DFT results

[RPBE//rev-vdW-DF2] the reaction WOCl4* → WOCl3* + Cl* on Si-terminated tetragonal WSi2(112) precovered with 12.1 O per nm², 1.24 nm² cell (remark: this method puts whole depositions too far uphill; the surface itself rearranges; it may split as it lands; the layer rearranges into a higher form than its reference, and a lower one may exist; an adsorbed state may be short-lived; may include a further rebuilding of the surface): energy of reaction with all species adsorbed separately = 1.43 eV
[PBEsol ΔSCF on r2SCAN geometries] monoclinic HfO₂(010) between platinum(111) electrodes, Hf atom (bonded to 6 O at 2.01 to 2.23 Å and 1 Pt at 3.43 Å; 2.2 Å from the defect's centre; 2.6 Å into the monoclinic HfO2(010) from the electrode's outer plane) at an O vacancy (4.1 Å into the monoclinic HfO2(010) from the electrode's outer plane) in a stack (remark: atoms' shifts narrowly missed their lab check; one small model of the interface; atoms move off their sites; the defect has rebonded away from its first site; the shift's zero is unsure by a few tenths of an eV; the frozen core made Hf's shifts 21% too large in test molecules): BE(Hf 4f) − mean BE(Hf 4f in defect-free monoclinic HfO₂(010), 3–5.5 Å from the metal) = -0.20 eV, Hf 4f ΔBE, initial-state part (ref. mean line 3–5.5 Å from the metal in defect-free m-HfO₂(010)) = 0.27 eV, final-state term of ΔEB(Hf 4f) relative to the mean EB at 3–5.5 Å from the metal in defect-free monoclinic HfO₂(010) = -0.47 eV
[r2SCAN+rVV10] (2×2)-O/Ru(0001), 0.25 ML in hcp hollow sites, band of the Si-O stretch of O bonded to three Ru and Si (mixed with the symmetric Ru-O stretch of O bonded to three Ru and Si; one mode per cell) at the reacting site after the step SiMe3(NMe2) → SiMe3* + NMe2*, supercell cross-section 1.0 nm² (remark: such values missed their lab check in r2SCAN+rVV10; the product may have lower forms): band position (harmonic approximation) = 820 1/cm
[TASK on r2SCAN+rVV10 geometries] Ru/o-HfO₂/Ru stack in short circuit ((111)-oriented Pca2_1 film, (0001)-oriented metal), 6 cation planes thick, hcp Ru strained to fit the film, abrupt single-domain model, polarization counted from cubic fluorite, with 1/2 O added for each outermost cation at its top interface, polarized away from the top interface (remark: not checked against measurements): internal electric field along the film normal (positive along the polarization) = -2.7 MV/cm
[r2SCAN on HSE06 geometries] anatase TiO2 [I41/amd], N on O's site next to N on O's site, charge -1, spin 1/2, about C1 symmetry, nucleus: Ti with 5 O at 1.92 to 2.00 Å and 1 N at 1.97 Å, 1.97 Å from the atom with the most spin (remark: this charge is never the stable one; in a test radical the isotropic part was over 25% off the all-electron value): ⁴⁷Ti isotropic hyperfine coupling constant = 5.91 MHz, dipolar hyperfine constant T for ⁴⁷Ti (A∥ = a_iso + 2T) = 0.21 MHz
[DFT (r2SCAN)] amorphous ternary oxide containing indium and zinc in a mole ratio of 1 to 1, O atom (bonded to 3 In and 1 Zn; 3.50 Å from the defect) at an O vacancy holding one H (charge +1; as H on metal; the missing O was bonded to 3 In and 1 Zn; nearest metals Zn at 1.8 Å, In at 2.2 Å, In at 2.3 Å, In at 2.8 Å and In at 2.9 Å) (remark: not checked against measurements; a learned potential made the glass; without the cell's charged background, about 0.2 eV higher per unit of positive charge; with the core hole its sign may differ): initial-state O 1s core-level binding energy shift relative to the O average in the defect-free film = 0.14 eV, initial-state contribution to the O 1s binding energy shift, referenced to the same atom with no defect present = -0.06 eV
[hybrid DFT (HSE06)] O vacancy near the interface in HfO₂/SiO₂/Si(110), within the amorphous SiO₂ layer adjoining the upper (110) silicon surface, at a distance of 1.2 Å from interface 1, 2 Si in the site's first shell (remark: one site in one model; the defect moves or rebonds away from this site; a charge may be bound only by the small cell; this method missed its lab check): effective Hubbard correlation energy U of the defect at charge -1 = 0.19 eV
[ωB97M-V/SMD//B3LYP-D4 with no outer waters] aqueous [Ga(CH2N5)(CH3N5)(OH)2(H2O)], trigonal bipyramidal, singlet, ligand bound by 2 ring N, protonated at ring N; ligand, in any protonation state: 5-aminotetrazolate: lowest Wiberg bond order from Ga to the ligand's ring N = 0.42, highest Wiberg bond order from Ga to the ligand's ring N = 0.48, lowest Ga–OH Wiberg bond index = 0.67, max. WBI(Ga–OH) = 0.69, Wiberg index of the gallium–water bond = 0.26
[r2SCAN ΔSCF on r2SCAN+rVV10 geometries] clean Cu(100), Si atom (in ClH2Si; bonded to 2 H and Cl, and to 2 Cu of the surface) of reacted SiH2Cl2 (split into ClH2Si (on Cu) and Cl (on Cu)), surface coverage 0.99 nm⁻² (remark: its lab check passed, but had no case like this; other products may be lower): EB(Si 2p3/2) (EF = 0, calibrated to one experimental line) = 100.40 eV
[rev-vdW-DF2] *CF₂C(O)O → *CFC(O)O + *F over Ir(100) (remark: not checked against measurements): energy of reaction with all species adsorbed separately = -0.58 eV
[ωB97X-D3(BJ)] gas-phase proton-transfer reaction Al(CH₃)₂Cl + HBr → Al(CH₃)₂Br + HCl: singlet TS entropy relative to isolated reactants (T = 298 K, p = 1 bar) = -151.8 J/(mol K), ZPE contribution to ΔH‡ relative to the separated reactants on the singlet surface = -0.8 kJ/mol
[LDA on PBEsol geometries] amorphous solid Co₅₀Ta₅₀, rapid quench from the liquid, moments initialised ferromagnetically (remark: a learned potential made the glass): average atomic moment magnitude = 0.00 μ_B, largest local magnetic moment magnitude = 0.12 μ_B
[HISS] near-interface V_O(H)_2 defect in the SiO₂/4H-SiC(11-20) stack, 0.6 Å into the a-SiO₂ from interface 1 (remark: one site in one model; one charge is only metastable; the same calculation in HSE06 missed its lab check): thermodynamic charge-state transition energy (-1/-2) measured from the valence band top of 4H-SiC = 3.93 eV
[transition-state theory with Eckart tunneling on PW6B95-D3(BJ)//ωB97X-D3(BJ)] gas-phase protolysis Ru(dmpd)2 + CH3OH → Ru(CH3O)(dmpd) + Hdmpd, Hdmpd: 2,4-dimethyl-1,3-pentadiene, dmpd: 2,4-dimethylpentadienyl (remark: the same calculation in ωB97M-V missed its lab check on rates): log10 of the bimolecular rate constant in cm³/(molecule·s) at 100 °C (high-pressure limit) = -25.1, log10 of the bimolecular rate constant in cm³/(molecule·s) at 200 °C (high-pressure limit) = -22.8, log10 of the bimolecular rate constant in cm³/(molecule·s) at 300 °C (high-pressure limit) = -21.4, log10 of the bimolecular rate constant in cm³/(molecule·s) at 400 °C (high-pressure limit) = -20.3
[rev-vdW-DF2] NO adsorbed on PF₃-precovered Mo(110) with 3.6 PF₃ per nm², cell cross-section 1.12 nm^2: shortest interfacial N–Mo bond, adsorbate N to surface Mo = 1.98 Å, shortest interfacial O–Mo bond, adsorbate O to surface Mo = 2.04 Å, N–O bond length in the adsorbate = 1.48 Å
[r2SCAN with semicore states] amorphous ternary oxide containing indium and zinc in a mole ratio of 1 to 2, O atom (bonded to 3 In and 1 Zn at 2.01 to 2.23 Å), melt-quench model no. 5, without defects (remark: such values missed their lab check; a learned potential made the glass): C_Q (e²qQ/h) of ¹⁷O = 2.14 MHz
[DFT (r2SCAN)] amorphous In-Ga-Zn-O (In:Ga:Zn = 3:2:1), O atom (bonded to 2 In, 1 Ga and 1 Zn; 2.64 Å from the defect) at an O vacancy (charge +2; the missing O was bonded to 1 In and 2 Ga; nearest metals In at 2.3 Å, Ga at 2.3 Å, Ga at 2.4 Å, In at 2.9 Å and In at 3.4 Å) (remark: such values missed their lab check; a learned potential made the glass; includes a lasting rearrangement of the glass): C_Q (e²qQ/h) of ¹⁷O = -3.24 MHz, electric field gradient asymmetry parameter = 0.62
[DFT (r2SCAN)] ordered Hf₀.₅Zr₀.₅O₂ [#65], W_Hf center: nearest-neighbor W-O distance (charge state -3) = 2.01 Å, off-center distance of the W dopant, charge state -3 = 0.25 Å
[HSE06 ΔSCF on r2SCAN geometries] gallium monoarsenide, N_As-Ga_As, charge -2, atom: Ga with 4 Ga at 2.36 to 2.40 Å, part of the defect (remark: such values missed their lab check, which had only other elements; one k-point can split like atoms by about 0.3 eV): EB(Ga 2p) − EB(Ga 2p, perfect crystal) = -2.24 eV
[r2SCAN+rVV10//rev-vdW-DF2] MoSi₂(s) formation via Mo(CO)₆(g) + 2 SiH₃N(CH₃)₂(g) → MoSi₂(s) + 2 CH₃NCH₂(g) + 6 CO(g) + 4 H₂(g) (remark: this method missed its lab check, putting depositions too far uphill): reaction energy without zero-point or thermal corrections = 6.69 eV, ΔG at 200 °C with each gas at 1 bar = 0.25 eV, ΔG at 300 °C with each gas at 1 bar = -0.93 eV, ΔG at 400 °C with each gas at 1 bar = -2.10 eV
[rev-vdW-DF2] the reaction Co(tmeda)Cl2* → Co(CH3N(CH3)CH2CHN(CH3)CH3)Cl2* + H* on Si-terminated CoSi2(111) precovered with 6.1 I per nm², 1.49 nm² cell, tmeda: tetramethylethylenediamine (remark: this method missed its lab check on clean surfaces' barriers; the barrier may be too high, as the path starts above the reactants' lowest state; the layer rearranges into a higher form than its reference, and a lower one may exist; the search may have missed a lower arrangement of the layer; the clean surface was searched harder than the layer; it binds differently on the clean surface; the clean surface's value is doubtful): change in transition-state energy from the clean surface, with both energies relative to the gas = 3.53 eV
[PBE0-D3(BJ)/SMD//B3LYP-D4] aqueous reaction of HF with SiF₃–N(SiH₃)₂ (a molecular model of silicon nitride) to cleave the Si–N linkage, 1 M etchant, 2 more waters treated explicitly, associative channel (remark: this method missed its lab check): G_rel of the reactant complex (RC) at 25 °C, with the infinitely separated reactants set to zero = 30.8 kJ/mol, activation free energy ΔG‡ from the isolated reactants to TS1 at 25 °C (H transfer with formation of the Si-F bond) = 36.2 kJ/mol, relative free energy ΔG of the adduct IM1 at 25 °C (separated reactants taken as zero) = 15.3 kJ/mol, free energy of the second transition state (2 hydrogen transfers) with respect to the isolated reactants at 25 °C = 27.4 kJ/mol, ΔG(IM2) relative to isolated reactants (adduct, T = 25 °C) = 6.7 kJ/mol, Gibbs free energy of TS3 (Si-O bond formation) relative to the separated reactants at 25 °C = 21.7 kJ/mol
[PBEsol ΔSCF on r2SCAN+rVV10 geometries] hydroxylated monoclinic HfO2(-111), with 2.3 terminal OH and 2.3 bridging OH per nm², surface Hf atom (bonded to 6 O, and to O of the adsorbate; 2.0 Å below the adsorbate-free surface's top heavy atom) beside reacted COS (turned into CHO2S (with OH from the slab, on Hf)), coverage 0.76 per nm² (remark: its lab check passed, but had no case like this; its calibration, in a metal, may not carry over; other products may be lower; less sure for a transition metal in a compound): binding energy Eb of the hafnium 4f7/2 level with respect to the vacuum level of the surface without adsorbates (calibrated to one measured line) = 21.13 eV
[harmonic transition-state theory on optB88-vdW//rev-vdW-DF2] reaction Al(CH3)* → Al* + CH3* on Al/Rh-terminated RhAl(110) precovered with 4.0 Cl per nm², cell cross-section 1.01 nm^2 (remark: the same calculation in rev-vdW-DF2 missed its lab check on clean surfaces' barriers; the layer rearranges into a higher form than its reference, and a lower one may exist; an adsorbed state may be short-lived; the barrier may be too high, as the path starts above the reactants' lowest state): lg(k_rev/s⁻¹) at 300 °C, site-normalised, unit coverages = 10.1